Calculated properties

formula	case	method	remark	result
amorphous InGaZnO$_{4}$ with a low mass density of 4.75 g cm⁻³	O atom (bonded to 2 In and 2 Zn at 1.90 to 2.25 Å), pristine, quenched model 8	r2SCAN with semicore states	such values missed their lab check; a learned potential made the glass	¹⁷O QCC (C_Q) -1.81 MHz
amorphous In-Ga-O with In:Ga = 3:1	O atom (bonded to 2 In and 1 Ga; 2.46 Å from the defect) at interstitial H (charge -1; as H on metal; nearest metals Ga at 1.5 Å, Ga at 3.0 Å, In at 3.0 Å, Ga at 3.1 Å and Ga at 3.2 Å)	HSE06 on r2SCAN geometries	such values missed their lab check; a learned potential made the glass; usually not the lowest form at this charge	¹⁷O QCC (C_Q) 6.15 MHz
a-In–Ga–Zn–O with cation ratio In:Ga:Zn = 2:1:1	O atom (bonded to 1 In and 2 Ga; 2.89 Å from the defect) at interstitial H (charge +1; as a hydroxyl; nearest metals Ga at 2.4 Å, In at 2.7 Å, In at 2.8 Å, Ga at 2.9 Å and Zn at 3.0 Å)	HSE06 on r2SCAN geometries	such values missed their lab check; a learned potential made the glass	¹⁷O QCC (C_Q) 4.54 MHz
amorphous In-Zn oxide (In:Zn = 2:1)	O atom (bonded to 4 In and 1 Zn at 2.09 to 2.51 Å), defect-free, quenched sample 1	LAK on r2SCAN geometries	such values missed their lab check; a learned potential made the glass	¹⁷O QCC (C_Q) 1.50 MHz
a-In–Ga–Zn–O with cation ratio In:Ga:Zn = 5:1:3	O atom (bonded to 2 In and 2 Zn at 1.95 to 2.35 Å), pristine, quenched model 4	r2SCAN with semicore states	such values missed their lab check; a learned potential made the glass	¹⁷O QCC (C_Q) 2.29 MHz
amorphous In-Ga-O with In:Ga = 1:2	O atom (bonded to 2 In and 1 Ga at 1.80 to 2.15 Å), pristine, quenched model 1	r2SCAN with semicore states	such values missed their lab check; a learned potential made the glass	¹⁷O QCC (C_Q) 4.61 MHz
a-In–Ga–Zn–O with cation ratio In:Ga:Zn = 4:2:3	O atom (bonded to 3 In and 1 Zn at 1.91 to 2.25 Å), pristine, quenched model 6	LAK on r2SCAN geometries	such values missed their lab check; a learned potential made the glass	¹⁷O QCC (C_Q) 1.86 MHz
Ga$_{2}$O$_{3}$ in the amorphous state	O atom (bonded to 3 Ga; 3.00 Å from the defect) at an O vacancy holding one H (charge +1; as H on metal; the missing O was bonded to 3 Ga; nearest metals Ga at 1.8 Å, Ga at 2.0 Å, Ga at 2.9 Å, Ga at 3.0 Å and Ga at 3.4 Å)	DFT (r2SCAN)	such values missed their lab check; a learned potential made the glass	¹⁷O QCC (C_Q) 4.29 MHz; electric field gradient asymmetry parameter 0.36